First-principles data

## Fr2Pt3Te4 in Fmmm
r2SCAN+rVV10 shifted to the HSE06 gap results
refractive index extrapolated to infinite wavelength: 2.87
electronic part of the relative permittivity (εel): 8.25
refractive index n (λ = 589 nm): 3.50
Δn(λ → ∞): 0.071
refractive-index anisotropy at 589 nm: 0.177
direct absorption edge (α = 1 μm⁻¹): 1.95 eV

## Sr2VCl6 in P21/c
r2SCAN+U+rVV10 shifted to the HSE06 gap results
589 nm refractive index along an indicatrix axis inclined at 25° to a: 1.79
589 nm refractive index for polarization 59° off the c-axis: 1.80
b-axis refractive index at 589 nm: 1.80